{"compound": "SrScSb", "space_group": "I4/mmm", "system": "Zr substituting for Sc, 1 in 10", "method": "r2SCAN+rVV10", "remark": "doubtful: it includes the strain energy of another functional's geometry", "ΔE_sub [eV]": 0.42}
{"compound": "ordered NbAs₀.₃₇₅P₀.₆₂₅", "space_group": "Amm2", "method": "HSE06 hybrid DFT", "calculated occupied-unoccupied gap [eV]": 0.000}
{"compound": "Hf2Zr2SSe7", "space_group": "P3m1", "system": "As substituting for Se (site 2 of 7), 1 in 28", "method": "PET-OMAD-S+D3(BJ) (machine-learned potential)", "ΔE_sub [eV]": 1.91}
{"compound": "AuRhMg₂", "space_group": "Fm-3m", "method": "WC", "density of states within about 0.4 eV of the Fermi energy [states/eV per atom]": 0.391}
{"compound": "SnGeSe₃", "space_group": "P2₁/c", "method": "r2SCAN+rVV10", "length of lattice vector a [Å]": 7.494, "unit-cell parameter b [Å]": 10.45, "lattice parameter c [Å]": 7.276, "theoretical density [g cm⁻³]": 5.171, "average nearest-neighbor distance [Å]": 2.444, "cell angle beta (conventional cell) [degrees]": 105.0}
{"compound": "AgRhMg₆", "space_group": "I4/mmm", "system": "(100)-oriented surface, t_film = 6.8 Å", "method": "r2SCAN+SOC", "electron work function [eV]": 3.87}
{"compound": "Zn₃V₂O₈ (zinc orthovanadate)", "space_group": "R-3m", "method": "r2SCAN+D3(BJ)-ATM", "E_form [eV per atom]": -2.14}
{"compound": "CaSrGe", "space_group": "P4/nmm", "system": "(100)-oriented surface, t_film = 17.1 Å", "method": "PBEsol+D3(BJ)", "conduction band minimum below the vacuum level [eV]": 2.73}
{"compound": "Zn₂MgSrF₈", "space_group": "Cmmm", "system": "(010)-oriented surface, t_film = 10.6 Å", "method": "MACE-MPA-0 (machine-learned potential)", "γ_surf [J m-2]": 0.42}
{"compound": "alpha-PbO2-type stannic oxide", "space_group": "Pbcn", "system": "P-for-O substitution (PO), 1 out of 16", "method": "GGA-PBEsol", "ΔE_sub [eV]": 5.34}
{"compound": "Zn₅ScMg₄", "space_group": "P4/mmm", "system": "(110)-oriented surface, t_film = 9.2 Å", "method": "HISS", "density of states within about 0.2 eV of the Fermi energy [states/eV per atom]": 0.323}
{"compound": "ZnRhSc₂", "space_group": "Fm-3m", "system": "(110)-oriented surface, t_film = 6.9 Å", "method": "optB86b-vdW", "electron work function [eV]": 3.77}